DFT results

crystal; symmetry; case; functional; remark; highest-frequency Γ mode without LO–TO splitting [cm-1]
NbZr₅N₆; P6̄m2, hexagonal; -; DFT (PBEsol); without LO-TO splitting; 652
ZnRu₃; P6̄m2, hexagonal; -; MACE-MPA-0 (machine-learned potential); without LO-TO splitting; 196
CrMo₂Ti; P4/mmm, tetragonal; -; r2SCAN meta-GGA; without LO-TO splitting; 308
Zn₂BeTe₃; P3m1, trigonal; -; DFT (PBEsol); without LO-TO splitting; 467
GaSc₂Si₂; P4/mbm, tetragonal; -; HSE06 hybrid DFT; without LO-TO splitting; 458
ordered CdS₀.₂₅Te₀.₇₅; Pmm2, orthorhombic; -; DFT (PBEsol); without LO-TO splitting; 255
Nb2Ni3Co; R-3m; at 2.5 GPa; DFT (PBEsol); without LO-TO splitting; 405
Ba₃SiS₅; I4/mcm, tetragonal; -; r2SCAN meta-GGA; without LO-TO splitting; 543